We ran DFT-PBEsol on a nickel-on-silicon substitution (next to 2 Si and 6 Zr) in zirconium disilicide (ZrSi₂) [C2/c] (1 in 20) and found that its density of states within about 0.4 eV of the Fermi level is 0.285 states/eV per atom.

When MoSe₄Ti [Cm] is calculated with TM, the density of states within about 0.4 eV of the Fermi level is 0.608 states/eV per atom.

We ran DFT-PBEsol on a neutral missing rhodium atom (site 2 of 2) in CoFeRh₂ [I4̄m2] (32-atom cell) and found that its mean outward shift of the defect site's first shell of neighbours is -0.056 Å and its largest shift of a host atom is 0.096 Å.

We ran PET-MAD-S 1.6 (machine-learned potential) on a neutral N vacancy in InGa3N4 [I-42m] (32-atom cell, from the pure elements) and found that its defect formation energy is 2.2 eV.

When a cobalt-on-tantalum substitution in tantalum tetratelluride (TaTe₄) [C2/c] (1 in 6) is calculated with DFT (r2SCAN), the substitution energy is 2.0 eV.

We ran DFT-PBEsol on HfP₂Sr [R3m] and found that its elastic Debye temperature is 322.9 K.

We ran DFT (LDA) on the (112̄0) facet of sodium hydrosulfide (NaHS) [R3m] (19.9 Å film) (remark: doubtful: it includes the strain energy of another functional's geometry) and found that its surface energy is 0.3 J/m².

When Au₂Sb₅Se₆Si [Cm] (far pair) is calculated with DFT-PBEsol, the density of states within about 0.4 eV of the Fermi level is 0.344 states/eV per atom.

We ran MS1 on a barium-on-calcium substitution (next to 4 As and 6 Pt) in AsCaPt [Pmc2₁] (1 in 8) (remark: doubtful: it includes the strain energy of another functional's geometry) and found that its substitution energy is 0.5 eV.

When F₆HgNaRb₂ [Fm3̄m] is calculated with hybrid DFT (HSE06) (remark: doubtful: the average over energy may be far from the value at the Fermi level itself, and can even change the other way), the density of states within about 0.4 eV of the Fermi level is 0.486 states/eV per atom.

We ran DFT-PBEsol on Ni₂RuSi₅W [C2] and found that its density of states within about 0.4 eV of the Fermi level is 0.372 states/eV per atom.

When a (001) slab of Co₅Ni₂ (about 11 Å thick ({210} on the underlying cubic axes), with Cu for the outermost Co) is calculated with DFT (r2SCAN), the work function is 4.4 eV.

When the (112̄0) facet of thallium hexafluoroarsenate (TlAsF₆) [R3̄] (11.3 Å film) is calculated with hybrid DFT (HSE06), the theoretical band gap is 6.7 eV.

When a neutral Si vacancy in MgMnSi [P4/nmm] (24-atom cell, from the pure elements) is calculated with hybrid DFT (HSE06) (remark: doubtful: it includes the strain energy of another functional's geometry), the defect formation energy is 1.2 eV.

We ran hybrid DFT (HSE06) on a neutral missing rhodium atom (4-fold site) in As₃MnRh₆Si [P6̄m2] (33-atom cell, from the pure elements) (remark: doubtful: it includes the strain energy of another functional's geometry) and found that its defect formation energy is 2.1 eV.

When a niobium-on-titanium substitution in GeO₈TiZr₂ [C222] (1 in 4) is calculated with DFT-PBEsol, the net spin moment of the cell is 1 μB and the largest spin moment on one atom is 0.210 μB.